{"formula": "MoO2(NH2)* → MoO(NH2)* + O* on the Mo/N-terminated β-Mo2N(001) surface", "xc": "harmonic transition-state theory on rev-vdW-DF2", "remark": "this method missed its lab check on barriers", "log10 of the forward rate constant in s⁻¹ at 200 °C": 2.6, "log10 of the forward rate constant in s⁻¹ at 300 °C": 4.4, "log10 of the forward rate constant in s⁻¹ at 400 °C": 5.7, "log10 of the reverse reaction rate per site in s⁻¹ at unit coverages and 300 °C": 6.7}
{"formula": "an O vacancy with added 2 H near the interface of amorphous SiO2 on amorphous InGaZnO4 (model 2)", "case": "0.5 Å into the amorphous InGaZnO4 from interface 1", "xc": "HSE06", "remark": "one site in one model; includes a wider rearrangement of the stack; a lower structure may be missing; the passivant doesn't stay bonded at the defect; a nearby site is lower; a lower state of another sort isn't counted; an unsure charge correction; not checked against measurements", "energy required to remove 2 H as free atoms, with EF at the VBM of amorphous InGaZnO4 [eV]": 10.11, "binding energy of 2 H relative to free atoms (positive = bound), with the Fermi level at midgap of amorphous InGaZnO4 [eV]": 7.49}
{"formula": "single-silanol-terminated (101) surface of α-cristobalite SiO2 with a hydroxyl density of 4.9 nm⁻²", "case": "etch step (*O)3SiF + HF(g) + iPrOH(g) → (*O)2SiF2 + *OH + CH3(CH(CH3)(OH))(g) (HF breaking the Si-O back bond, with iPrOH as the proton's relay), in-plane cell area of 1.63 nm²", "xc": "HSE06-D3(BJ)//r²SCAN+rVV10 with a ωB97M-V cluster correction", "remark": "r2SCAN+rVV10 missed its lab check on barriers; a better way to the gas may need less; a higher saddle may lie on the way; a lower path may exist", "max(E_later − E_earlier) over all pairs of states on the reaction pathway, desorption included [eV]": 1.52}
{"formula": "Σ31 (651)[-111] symmetric tilt grain boundary in CsCl-type NiAl", "xc": "PBEsol", "remark": "not checked against measurements; a lower structure may exist; may depend on the cell's size", "separation energy [J/m2]": 2.81}
{"formula": "amorphous 5:1:6 indium-gallium-zinc oxide", "case": "O atom (bonded to 1 In and 3 Zn; 3.01 Å from the defect) at interstitial H (charge -1; as a hydroxyl; nearest metals Zn at 2.3 Å, Zn at 2.4 Å, Zn at 2.8 Å, Zn at 2.8 Å and In at 2.8 Å)", "xc": "LAK on r²SCAN geometries", "remark": "such values missed their lab check; a learned potential made the glass; it may ionize in a larger cell; metals trap two of the electrons, and in HSE06 such forms are almost never as stable as charge +1; includes a lasting rearrangement of the glass; the sign means little, as η is near 1", "¹⁷O NMR quadrupolar coupling parameter C_Q [MHz]": -2.60}
{"formula": "Ta", "sg": "Im-3m", "case": "Si randomly substituted for Ta, concentration of 6.0 per 100 host sites", "xc": "r²SCAN on PBEsol geometries", "approximate relative contribution of tantalum to the PDOS at EF [%]": 100, "approximate relative contribution of silicon to the PDOS at EF [%]": 0.0}
{"formula": "the reaction Cu(hfac)(vtms)(g) + 3/2 [AlI3]2(g) + 7/2 H2(g) → CuAl2(s) + Al(hfac)I2(g) + vtms(g) + 7 HI(g)", "case": "hfac: hexafluoroacetylacetonate, vtms: vinyltrimethylsilane, SiC5H12", "xc": "rev-vdW-DF2", "remark": "this method missed its lab check, putting depositions too far uphill", "reaction energy (electronic) [eV]": 5.48, "free energy change of the reaction at 200 °C, 1 bar of each gas [eV]": 3.00, "free energy change of the reaction at 300 °C, 1 bar of each gas [eV]": 2.53, "free energy change of the reaction at 400 °C, 1 bar of each gas [eV]": 2.08}
{"formula": "the second intermediate in the aqueous cleavage of the Si-Si bond of Si(OH)3-SiH3 (a cluster model of silicon) by water (helped by NH3)", "case": "3 further explicit waters, etchant at 1 mol/L, associative path; at this point: with the bond broken and a new group on the center", "xc": "B3LYP-D4/C-PCM", "Si(central)–Si(leaving) bond length [angstrom]": 4.282}
{"formula": "monoclinic Ga2O3", "case": "Mg dopant on a Ga site, charge 0, spin 1/2, on the Ga site with 6 O at a mean 2.00 Å, about C1 symmetry, nucleus: Ga with 4 O at 1.81 to 1.92 Å, 1.92 Å from the atom with the most spin", "xc": "HSE06", "CQ(⁶⁹Ga) [MHz]": 34.1, "nuclear quadrupole coupling asymmetry η": 0.27, "net spin within the atom's Voronoi cell [electrons]": -0.006, "s-orbital spin population in the atom's PAW sphere [electrons]": -0.004, "p-orbital spin population in the atom's PAW sphere [electrons]": -0.010, "d contribution to the site's PAW-sphere spin magnetisation [electrons]": 0.005}
{"formula": "HfO2 (amorphous) on WSe2 (monolayer)", "case": "O atom (bonded to 2 Hf at 1.94 to 1.98 Å with an angle of 109°; 3.0 Å from the defect's centre; 1.2 Å into the amorphous HfO2 from the interface) at an O dangling bond (backed by one Hf) with F in place of the O (charge 0; 1.3 Å into the amorphous HfO2 from the interface) in a stack", "xc": "PBEsol ΔSCF on HSE06+D3(BJ) geometries", "remark": "atoms' shifts narrowly missed their lab check; one small model of the interface", "O 1s chemical shift relative to the same atom in the absence of the defect [eV]": -0.18, "initial-state O 1s binding energy shift relative to the same atom in the defect-free structure [eV]": -0.17, "core-hole screening contribution to the O 1s shift with respect to the same atom in the absence of the defect [eV]": -0.01}
{"formula": "β-Si3N4", "case": "Re dopant on a Si site, charge-state-specific ground-state geometry", "xc": "DD-r²SCAN", "remark": "not checked against measurements", "min eig(Pij), elastic dipole tensor, q = -1, EF − E_VBM = 0 (positive for expansion) [eV]": 5.9, "middle eigenvalue of the elastic dipole tensor, charge state -1, EF at the valence band maximum (positive for lattice expansion) [eV]": 18.3, "largest elastic dipole eigenvalue at charge -1, Fermi energy at the valence-band maximum (positive if the lattice expands) [eV]": 19.7}
{"formula": "NH3 on free-standing monolayer MoS2 with 1/16 of the top-layer S atoms removed", "case": "molecular adsorption, coverage 0.72 nm⁻²", "xc": "r²SCAN+rVV10", "surface distortion energy [eV]": 0.42, "adsorbate deformation energy [eV]": 0.01, "interaction energy of adsorbate and substrate frozen in their adsorbed geometries [eV]": -0.71, "nonlocal dispersion contribution to the adsorption energy [eV]": -0.20, "adsorption-induced change in zero-point energy [eV]": 0.13, "maximum harmonic frequency of the adsorbate [cm^-1]": 3479}
{"formula": "asymmetric 71° grain boundary (1 0 1)/(-4 3 -5) in D022 Al3Ti", "xc": "r²SCAN", "Vxs/A [angstrom]": 0.34, "minimum Al–Al separation [angstrom]": 2.47, "minimum Al-Ti distance [angstrom]": 2.57, "minimum Ti–Ti separation [angstrom]": 2.82}
{"formula": "surface reaction Ru(PF3)2_ads → Ru(PF3)_ads + PF3_ads over Ru(0001)", "xc": "harmonic transition-state theory on RPBE//rev-vdW-DF2", "remark": "an earlier saddle may be higher", "log10 of the forward rate constant in s⁻¹ at 200 °C": 9.1, "log10 of the forward rate constant in s⁻¹ at 300 °C": 9.7, "log10 of the forward rate constant in s⁻¹ at 400 °C": 10.1}
{"formula": "wurtzite ZnO", "sg": "P6_3mc", "case": "H–vacancy defect pair (H_i–V_Zn), charge 0, spin 1/2, about C1 symmetry, nucleus: O with 4 Zn at 1.95 to 1.99 Å, 3.02 Å from the atom with the most spin", "xc": "r²SCAN on HSE06 geometries", "remark": "in a test radical the isotropic part was over 25% off the all-electron value", "¹⁷O isotropic hyperfine coupling constant [MHz]": -4.89, "anisotropic ¹⁷O hyperfine coupling constant b (A∥ = a + 2b) [MHz]": -7.75}
{"formula": "ZnInGaO4", "sg": "R3m", "case": "Cr dopant on a Ga site", "xc": "G0W0@r²SCAN + r²SCAN relaxation energies", "remark": "less sure for a partly filled d or f shell; a charge may not be stable; an unsure finite-size correction; the carriers may be the host's own; the host's gap may be too narrow; a doubtful quasiparticle; not converged with the cell's size; not checked against measurements", "(+3/+2) level relative to the valence band maximum [eV]": 0.39}
{"formula": "amorphous 1:2:1 indium-gallium-zinc oxide", "case": "In atom (neighbours O at 2.05, 2.09, 2.21, 2.23 and 2.35 Å; nearest metal Ga at 2.97 Å; 5.24 Å from the defect) at an O vacancy holding one H (charge 0; as H on metal; the missing O was bonded to 1 In, 2 Ga and 1 Zn; nearest metals Ga at 1.7 Å, In at 1.8 Å, Ga at 2.1 Å, Zn at 2.6 Å and Zn at 3.6 Å)", "xc": "r²SCAN", "remark": "not checked against measurements; a learned potential made the glass; this method's Ga and In couplings were 30 to 70% too small in two measured radicals; the isotropic part lacks core polarization; this form is never the stable one in HSE06", "a_iso(¹¹⁵In) [MHz]": 163, "¹¹⁵In hyperfine coupling tensor principal component (smallest in magnitude) [MHz]": 159, "middle eigenvalue of the In-115 hyperfine matrix (ordered by magnitude) [MHz]": 160, "¹¹⁵In A-tensor principal value (largest by absolute value) [MHz]": 169}
{"formula": "gas-phase reaction SbH2(NEtMe) → SbH2(NHMe) + C2H4", "xc": "PBE0-D3(BJ)", "absolute value of the TS imaginary frequency [cm^-1]": 1230, "length of the C-H bond being cleaved at the first-order saddle point [angstrom]": 1.681, "length of the N-C bond being cleaved at the first-order saddle point [angstrom]": 1.544, "dTS(N-H), forming bond [angstrom]": 1.159}
{"formula": "H-terminated Si(111) (one H per surface Si atom)", "case": "reaction Si-H* + SiCl4 → Si-SiCl3* + HCl (ligand exchange on a hydrogen-ended surface), simulation cell of area 1.15 nm²", "xc": "HSE06-D3(BJ)//r²SCAN+rVV10 with a ωB97M-V cluster correction", "remark": "not checked against measurements", "barrier height ΔE‡ referenced to the adsorbed reactant state [eV]": 2.95, "saddle-point energy relative to the reactant asymptote [eV]": 2.58, "back-reaction barrier from the surface-bound products [eV]": 2.36, "overall barrier Eb (biggest climb from any state to a downstream state, up to and including desorption) [eV]": 2.95}
{"formula": "SiC", "sg": "P6_3mc", "case": "4H polytype, [10-10] uniaxial compression, all other stress components zero", "xc": "r²SCAN", "lowest vibrational frequency of a small supercell strained 16% in compression (rigid translations removed, imaginary shown as negative) [THz]": 5.31}
{"formula": "gadolinium and fluorine co-doped monoclinic ZrO2 (P21/c) with cation-site and anion-site dopant fractions of 12.5% and 6.25% respectively", "case": "fully relaxed, single Zr28Gd4O60F4 SQS", "xc": "r²SCAN", "tr(ε^S)/3 (static, relative)": 19.4, "smallest principal value of εr^S (static)": 16.5, "middle eigenvalue of the static dielectric tensor at fixed strain": 20.4, "highest principal static relative permittivity at constant strain": 21.2}
{"formula": "rutile TiO2/ZrO2 (001) superlattice", "case": "alternating blocks of 2 and 2 cation planes, no applied stress, I-4, directions indexed on the ideal rutile cell, taking a ≤ b", "xc": "PBEsol", "remark": "the same calculation in PBEsol on the r2SCAN+rVV10 structure missed its lab check", "optical dielectric constant along the a axis": 5.86, "electronic dielectric constant ε∞ along b": 5.86, "high-frequency dielectric constant along c": 6.73}
{"formula": "diamond (C)", "case": "substitutional Cu, spin magnetic moments of 3 and 2 μB in charge states 0 and -1, respectively", "xc": "HISS", "remark": "such values missed their lab check", "PL band width W(0 K) for hole capture by the -1 state [eV]": 0.23}
{"formula": "splitting of molecularly adsorbed P2 into 2 P adatoms on the Si-terminated (112) facet of tetragonal-phase WSi2", "xc": "optB88-vdW//rev-vdW-DF2", "remark": "not checked against measurements; the surface itself rearranges", "ΔrE for separately adsorbed species [eV]": -0.32}
{"formula": "polar orthorhombic (Pca21) ZrO2", "case": "(111) film at -1% biaxial strain, uniform polarization reversal through the tetragonal structure", "xc": "HSE06 on r²SCAN+rVV10 geometries", "computed electronic band gap (at the transition state) [eV]": 5.87}
{"formula": "amorphous HfO2", "case": "reaction Hf-O + H2 → Hf-H + H-O of one molecule with one Hf-O bond, at one 2.17 Å bond picked as typical, with the attacked Hf bonded to 7 O, and the leaving O to 4 Hf at angles of 101°, 106° and 130° to the bond", "xc": "r²SCAN+rVV10", "remark": "a learned potential made the glass", "zero-point correction ΔE_ZPE for the intact molecule adjacent to the bond before reaction (vs. isolated molecule and pristine glass) [eV]": 0.17}
{"formula": "bare Cu(111)", "case": "reaction RuO4 → RuO3* + O* at a full inhibitor layer of hexafluoroacetylacetone (enol) (bound by Hhfac → C5HO2F6* + ½ H2; 2.7 per nm²), less one molecule per cell,, 1.48 nm² cell, gas at 10 Pa", "xc": "transition-state theory on r²SCAN+rVV10", "remark": "not checked against measurements; an unconfirmed saddle; the inhibitors move aside, over an unknown barrier; the product can fall back, so it assumes a further step that takes 1 s; with estimated vibrations", "base-10 logarithm of the per-site net rate in s⁻¹ at 150 °C, assuming no competing reactions": -5.7, "base-10 logarithm of the per-site net rate in s⁻¹ at 250 °C, assuming no competing reactions": -4.5, "base-10 logarithm of the per-site net rate in s⁻¹ at 350 °C, assuming no competing reactions": -3.6}
{"formula": "bare W(110) surface", "case": "bis(ethylcyclopentadienyl)ruthenium adsorbed on a full inhibitor layer of aniline (bound by aniline → C6H6N* + ½ H2; 2.0 per nm²), less one molecule per cell,, supercell area of 1.48 nm²", "xc": "r²SCAN+rVV10", "closest approach of the molecule's C to any surface W atom [angstrom]": 2.20, "closest approach of the molecule's Ru to any surface W atom [angstrom]": 2.42, "z(Ru, precursor) − z(top heavy atom, undisturbed layer) [angstrom]": -0.4, "total Bader charge of the adsorbed molecule [e]": -2.14}
{"formula": "the gas-phase ion-pair formation e⁻ + SnH3(NiPr2) → SnH2(NiPr2)⁺ + H⁻ + e⁻", "xc": "B2GP-PLYP-D3(BJ)//ωB97X-D3(BJ)", "remark": "not checked against measurements", "thermochemical reaction threshold ΔE(0 K) [eV]": 8.66}
{"formula": "gas-phase reaction Ti(OMe)4 + H2 → TiH(OMe)3 + MeOH", "xc": "transition-state theory on CCSD(T)//PBE0-D3(BJ)", "remark": "not checked against measurements", "log10 k_eff (s⁻¹) per molecule at 100 Pa co-reactant pressure and 200 °C": -11.9, "log10 k_eff (s⁻¹) per molecule at 100 Pa co-reactant pressure and 300 °C": -9.1, "log10 k_eff (s⁻¹) per molecule at 100 Pa co-reactant pressure and 400 °C": -7.1}
{"formula": "N2O adsorbed on the clean TiN(100) surface", "case": "coverage 0.86 per nm², reacted: split into N2 (on Ti) and O (on Ti), 1 N-O bond opened", "xc": "vdW-DF2", "remark": "the same calculation in r2SCAN+rVV10 missed its lab check; other products may be lower", "adsorption energy of the reacted state relative to the gas-phase molecule (negative if exothermic) [eV]": -4.65}
{"formula": "m-HfO2 (P21/c) with Ce on 6.25% of cation sites, layered dopant ordering in contiguous cation planes normal to the polar-phase c axis", "case": "fully relaxed Hf30Ce2O64 supercell", "xc": "PBEsol", "shortest lattice parameter of the pseudocubic cell [angstrom]": 5.125, "length of the middle pseudocubic axis [angstrom]": 5.199, "longest pseudocubic lattice parameter [angstrom]": 5.298}